DFT results

DFT (r2SCAN) gives KY(CN2)2 [R-3m] a density of 2.72 g/cm^3, a formation energy ΔEcp relative to the most competing phases of 101 meV/atom and a cohesive energy Ec of 5.71 eV per atom.
PBEsol, from the Fermi surface predicts that Ni4Ti2P3 [#38] has an average unscreened plasma frequency of 2.46 eV.
hybrid DFT (HSE06) gives TiO2-II [Pbcn] a theoretical Eg^dir of 4.28 eV. When TiO2 (anatase, I41/amd) is measured, the smallest direct gap is 3.5 eV.
r²SCAN+rVV10 predicts that Pr2Ru3Rh3B4 [P6/mmm] (remark: 4f moments left out) has a net spin moment of 0.00 Bohr magnetons per atom.